| crystal | symmetry | method | ΔEf [eV per atom] |
|---|---|---|---|
| K4BaO3 | Cm | r²SCAN | -1.50 |
| IrVO4 | I41md | r²SCAN | -1.77 |